First-principles data

Calculations on a W2Al5(100) slab (P4/mbm) (4.6 Å thin film) with EAM (force field) yield a surface formation energy of 1.30 J/m².

Calculations on Br substituting for S (site 3 of 7) in TaMo3S7Se (P3m1) (1 in 28) with r2SCAN+D3(BJ) yield a ΔE_sub of -0.15 eV.

With DFT (PBEsol), we obtain for a film with its surfaces parallel to the (001) planes of BiF2Cl (≈14-Å-thick layer with the outermost F substituted by H, indices in the ordered crystal's lattice basis) a theoretical E_gap of 1.81 eV.

Calculations on Fe5Ga (Cmmm) with DFT (PBEsol) (remark: without LO-TO splitting) yield a highest phonon wavenumber at q = 0 (without LO–TO splitting) of 318 cm⁻¹.

Calculations on a BaScZn2(110) slab (P4/mmm) (5.0 Å thin film) with DFT (r2SCAN) yield an average DOS within approximately ±0.2 eV of the Fermi level of 0.880 states/eV per atom.

Calculations on Ba2SeTe (Pmmn) with HISS yield a theoretical max. energy gap near E_F of 2.634 eV and a theoretical highest occupied to lowest unoccupied eigenvalue gap of 2.634 eV.

Calculations on neutral antisite Fe on the Co sublattice (Fe_Co) (next to 6 Co, 6 Fe and 2 Ga) in Fe5Co6Ga (Immm) (periodic cell with 24 atoms) with r2SCAN+rVV10 yield an average DOS within approximately ±0.4 eV of the Fermi level of 0.316 states/eV per atom, a spin polarization ratio near the Fermi energy of -6.51 %, a total spin magnetic moment of the cell of 49.12 μ_B and a highest spin magnetic moment among all atomic sites of 3.065 μ_B.

Calculations on W substituting for Cr in CrN2 (P63/mmc) (1 in 18) with DFT (r2SCAN) yield a length of lattice vector a of 2.728 Å, a c-axis length of 7.346 Å, an average of the 6 shortest interatomic distances from the doping site of 2.018 Å and an atomic volume change ΔΩ/Ω_0 of 1.411 %.

With DFT (r2SCAN), we obtain for Sr2Au3Zn4Al (C222) (remark: doubtful: the k-mesh, or the interpolation on it, may be too coarse) a length of lattice vector a of 6.055 Å and a unit cell dimension b of 6.120 Å.

Calculations on a neutral Zn vacancy in Ca4Cu3Zn (Pmm2) (32-atom cell, from the pure elements) with PET-OMAD-S (machine-learned potential) yield a formation enthalpy of 0.79 eV.

Calculations on a Fe4Ge(110) slab (I4/m) (4.4 Å thin film) with PBEsol+DMFT yield a maximum long-time d-shell magnetic moment in the paramagnetic phase of 2.380 μ_B and an instantaneous d-shell moment (maximum over sites) of 2.645 μ_B.

Calculations on Cs2NiP2S6 (P21/c) with r2SCAN50 yield a theoretical max. energy gap near E_F of 6.706 eV, a theoretical highest occupied to lowest unoccupied eigenvalue gap of 6.706 eV and a highest spin magnetic moment among all atomic sites of 1.778 μ_B.

With r2SCAN+D3(BJ), we obtain for PuI3 (Cmcm) a highest spin magnetic moment among all atomic sites of 4.934 μ_B.

With hybrid DFT (HSE06), we obtain for a C atom occupying a N lattice site (C_N) in Hf6NO (R-3) (1 of 4 replaced) an average DOS within approximately ±0.4 eV of the Fermi level of 0.375 states/eV per atom.

With hybrid DFT (HSE06), we obtain for a MgTi2Nb(110) slab (P4/mmm) (7.0 Å thin film) (remark: doubtful: it includes the strain energy of another functional's geometry) a surface formation energy of 1.85 J/m².

With vdW-DF3-opt2, we obtain for neutral antisite Ta on the Ni sublattice (Ta_Ni) in TaNiGe (P-62m) (periodic cell with 27 atoms) an average DOS within approximately ±0.4 eV of the Fermi level of 0.591 states/eV per atom.

Calculations on a P atom occupying a Bi lattice site (P_Bi) in trirutile-type MgBi2O6 (1 of 8 replaced) with GAM (remark: doubtful: it includes the strain energy of another functional's geometry) yield a ΔE_sub of -2.04 eV.

Calculations on a Zr atom occupying a Hf lattice site (Zr_Hf) in ScHf2Co4Si4 (C2/m) (1 of 6 replaced) with DFT (PBEsol) yield an average DOS within approximately ±0.4 eV of the Fermi level of 0.641 states/eV per atom.

With DFT (r2SCAN), we obtain for the (100) surface of Ni3In (I4/mmm) (5.7 Å film) (remark: doubtful: the average over energy may be far from the value at the Fermi level itself, and can even change the other way) an average DOS within approximately ±0.2 eV of the Fermi level of 1.441 states/eV per atom.

With DFT (r2SCAN), we obtain for AlPtNi12Cu2 (I4/mmm) an atomic volume of 11.1 Å³/atom.

With rev-vdW-DF2, we obtain for La4PoTe3 (Pm-3m) an atomic volume of 34.8 Å³/atom.

Calculations on neutral antisite Pd on the Te sublattice (Pd_Te) (site 3 of 3) in PdTa2Te6 (C2/m) (periodic cell with 27 atoms) with r2SCAN+SOC yield an average DOS within approximately ±0.4 eV of the Fermi level of 0.332 states/eV per atom.

With DFT (r2SCAN), we obtain for neutral interstitial Ti (Ti_i) in Ti3GaC (Cmmm) (periodic cell with 30 atoms) a largest host-atom relaxation distance of 0.988 Å.

Calculations on a Se atom occupying a P lattice site (Se_P) in LaPd5P (P4/mmm) (1 of 4 replaced) with vdW-DF3-opt1 yield an average DOS within approximately ±0.4 eV of the Fermi level of 0.374 states/eV per atom.